Simulation summary

Q: What does GW (G0W0 from r²SCAN) give for KNbSe2 in P63/mmc (start: r²SCAN)?
A: The calculated VBM–CBM gap is 1.10 eV.

Q: What does HSE06 give for Mg8O11Zn3 in #166?
A: The calculated VBM–CBM gap is 5.11 eV.

Task: estimate the r2SCAN result for AlCr2F15Y2 in #167.
Answer: calculated VBM–CBM gap 3.51 eV

Task: estimate the r²SCAN+rVV10 result for SnGeF8 in C2/m.
Answer: calculated VBM–CBM gap 4.87 eV

Q: What does G0W0 with spin-orbit coupling give for AlAsGeO6 in #7?
A: The calculated VBM–CBM gap is 4.28 eV.

Q: What does HSE06 give for Ag24BeF48Sr7 in #8?
A: The calculated VBM–CBM gap is 0.49 eV.

Task: estimate the r²SCAN+rVV10 result for Bi7MoO8(NO3)8 in Cm.
Answer: calculated VBM–CBM gap 0.36 eV

Task: estimate the HSE06 result for zircon (ZrSiO4).
Answer: calculated VBM–CBM gap 6.49 eV
When it is measured, the band gap is 6.5 eV (body-centred tetragonal, approximate experimental value).

Task: estimate the HSE06 result for Cs2Se4SnZn in #15.
Answer: calculated VBM–CBM gap 1.90 eV

Q: What does HSE06 give for Li18CaMg2Hf6Zr6N24 in P-3m1?
A: The calculated VBM–CBM gap is 2.14 eV.

Task: estimate the r²SCAN+rVV10 result for Sc4Si3 in #220.
Answer: calculated VBM–CBM gap 0.00 eV

Task: estimate the HSE06 result for Ag2CdTiO4 in P2/c.
Answer: calculated VBM–CBM gap 2.62 eV

Task: estimate the HSE06 result for Cu2Se3 in #5.
Answer: calculated VBM–CBM gap 0.48 eV

Q: What does HSE06 give for Ag8CuGa8GdHg14S32 in #81?
A: The calculated VBM–CBM gap is 1.22 eV.

Q: What does HSE06 give for BaAl2HfO6 in C2/c?
A: The calculated VBM–CBM gap is 6.59 eV.

Task: estimate the HSE06 result for Ag2GeO3 in P212121.
Answer: calculated VBM–CBM gap 1.31 eV
Experimentally, Ag2GeO3 (phase not stated) has a band gap of 1.8 eV.

Q: What does r²SCAN+rVV10 give for As3GeNaSi2 in #62?
A: The calculated VBM–CBM gap is 1.43 eV.

Q: What does r²SCANh give for O48Sn15TeZn16 in #146?
A: The calculated VBM–CBM gap is 2.23 eV.

Task: estimate the r²SCANh result for BaCd18Zn17Se36 in I-42m.
Answer: calculated VBM–CBM gap 1.91 eV

Q: What does evGW0 give for ordered Sn0.5Si0.5O2 in #141?
A: The calculated VBM–CBM gap is 5.38 eV.

Q: What does DD-RSH-CAM with r²SCAN's spin-orbit coupling give for Cs3Bi7O9Te3 in P63?
A: The calculated VBM–CBM gap is 2.23 eV.

Task: estimate the r2SCAN result for Ba6Ga2O9 in I4/m.
Answer: calculated VBM–CBM gap 3.25 eV

Task: estimate the DD-r²SCANH with spin-orbit coupling result for AsBi3O7 in #160.
Answer: calculated VBM–CBM gap 3.70 eV

Q: What does r2SCAN give for Ca2O10PbSi2Ti in #2?
A: The calculated VBM–CBM gap is 2.86 eV.

Q: What does HSE06 give for Li2S16Si4V7 in #1?
A: The calculated VBM–CBM gap is 2.56 eV.

Q: What does HSE06 give for ordered Hg0.5Zn0.5Te in #115?
A: The calculated VBM–CBM gap is 0.97 eV.

Q: What does GW (G0W0 from r²SCAN) give for Be7C2N2 in Fd-3m?
A: The calculated VBM–CBM gap is 2.78 eV.

Q: What does r2SCAN give for AgAu3InPd5 in #129?
A: The calculated VBM–CBM gap is 0.00 eV.

Q: What does evGW0 give for ordered In0.875Ga0.125P in #216?
A: The calculated VBM–CBM gap is 1.52 eV.

Task: estimate the HSEsol result for Al5ILiSb5 in #31.
Answer: calculated VBM–CBM gap 1.72 eV

Task: estimate the HSE06 result for CdS2 in #58.
Answer: calculated VBM–CBM gap 1.69 eV

Q: What does HSE06 give for AlCsS3 in #14?
A: The calculated VBM–CBM gap is 3.72 eV.